Computed values

Within TASK, a P-site vacancy close to the HfO₂/InP(001) interface (In-terminated substrate) (8.0 Å into the InP from interface 1, the upper cation-terminated (001) face of InP against HfO₂, site bonded to 4 In) (remark: one site in one model; a metastable level in HSE06; the same calculation in HSE06 missed its lab check) is found to have a transition level above valence band of InP (0/-1) of 0.69 eV.
N on O's site near the interface of amorphous HfO2 on amorphous In3GaZn2O8 (6.4 Å into the amorphous In3GaZn2O8 from interface 1, at a site bonded to 1 Ga + 2 In + 1 Zn) was studied in HSE (remark: one site in one model; shallow levels aren't counted; includes a wider rearrangement of the stack; a more oxidized form may be more stable; its depth differs with its charge), where its stable charge with the Fermi level at the VBM of amorphous In3GaZn2O8 equals 5 e and its stable charge with the Fermi level at the CBM of amorphous In3GaZn2O8 equals -1 e.